First-principles data

GGA-PBEsol run on IrNbTaHf (F-43m) finished: heat of formation = -0.44 eV per atom
OFR2 run on ordered Cr2Al0.5In0.5B2 (C2/m) finished: heat of formation = -0.25 eV per atom